Formula  Space group  Method  Remark  Magnetization M [μB per atom]  measured
goethite (HFeO2)  Pnma  r2SCAN+rVV10  -  0.00  -
FeSi  Fm-3m  RPBE  not the ground state  0.73  FeSi (phase not stated): saturation moment per atom 0.1 μB (5 K, disordered alloy, per Fe atom, magnetisation measurements)
Y6Mn7Al16  I4/mmm  DFT-PBE  -  0.02  -
L21 Co2FeSi  -  DFT-PBEsol  -  1.33  saturation moment per atom 1.5 μB (L2_1 Heusler)